{"formula": "Ag2Au9Ga", "sg": "P4/mmm", "xc": "r2SCAN", "unscreened intraband plasma energy [eV]": 7.11, "smallest principal Drude plasma energy ħω_p [eV]": 6.96, "Q_LSP (−ε′/ε″) at 633 nm": 2.4, "percentage of solar radiation absorbed by an opaque slab [%]": 22, "VLT (10 nm film) [%]": 49, "hyperbolic bandwidth [eV]": 0.00}
{"formula": "CaYAg6", "sg": "C2/m", "xc": "r2SCAN", "unscreened intraband plasma energy [eV]": 4.95, "smallest principal Drude plasma energy ħω_p [eV]": 4.57, "first (lowest) plasmon energy [eV]": 9.76, "Q_LSP (−ε′/ε″) at 633 nm": 1.0, "percentage of solar radiation absorbed by an opaque slab [%]": 30, "VLT (10 nm film) [%]": 45}
{"formula": "LaMg3Ir", "sg": "P2_1/m", "xc": "r2SCAN", "unscreened intraband plasma energy [eV]": 3.11, "smallest principal Drude plasma energy ħω_p [eV]": 2.75, "first (lowest) plasmon energy [eV]": 10.58, "Q_LSP (−ε′/ε″) at 633 nm": 0.38, "percentage of solar radiation absorbed by an opaque slab [%]": 36, "VLT (10 nm film) [%]": 26}
{"formula": "LaZrIn2", "sg": "P4/mmm", "xc": "r2SCAN", "unscreened intraband plasma energy [eV]": 4.26, "smallest principal Drude plasma energy ħω_p [eV]": 3.03, "first (lowest) plasmon energy [eV]": 12.68, "Q_LSP (−ε′/ε″) at 633 nm": 0.04, "percentage of solar radiation absorbed by an opaque slab [%]": 43, "VLT (10 nm film) [%]": 23}
{"formula": "ZrIn", "sg": "I4_1/amd", "xc": "r2SCAN", "unscreened intraband plasma energy [eV]": 2.74, "smallest principal Drude plasma energy ħω_p [eV]": 2.52, "first (lowest) plasmon energy [eV]": 14.13, "percentage of solar radiation absorbed by an opaque slab [%]": 47, "VLT (10 nm film) [%]": 26, "hyperbolic bandwidth [eV]": 0.00}
{"formula": "PdSn4Se3", "sg": "Pm", "xc": "r2SCAN+rVV10", "unscreened intraband plasma energy [eV]": 3.49, "smallest principal Drude plasma energy ħω_p [eV]": 0.76, "first (lowest) plasmon energy [eV]": 15.67, "percentage of solar radiation absorbed by an opaque slab [%]": 47, "VLT (10 nm film) [%]": 18, "hyperbolic bandwidth [eV]": 0.33}
{"formula": "Sc4GeTe3", "sg": "I4/mmm", "xc": "r2SCAN", "unscreened intraband plasma energy [eV]": 3.58, "smallest principal Drude plasma energy ħω_p [eV]": 2.48, "first (lowest) plasmon energy [eV]": 16.80, "percentage of solar radiation absorbed by an opaque slab [%]": 60, "VLT (10 nm film) [%]": 41, "hyperbolic bandwidth [eV]": 0.00}
{"formula": "MgIn5Sn", "sg": "P4/mmm", "xc": "r2SCAN", "unscreened intraband plasma energy [eV]": 7.42, "smallest principal Drude plasma energy ħω_p [eV]": 7.31, "first (lowest) plasmon energy [eV]": 11.48, "Q_LSP (−ε′/ε″) at 633 nm": 1.7, "percentage of solar radiation absorbed by an opaque slab [%]": 16, "VLT (10 nm film) [%]": 14}